Calculated properties

## AgAl6Au in P4/mmm
MACE-MPA-0 (machine-learned potential) results
E_mix (ref. Al3Ag and Al3Au, both Pm-3m): 2.878 meV/atom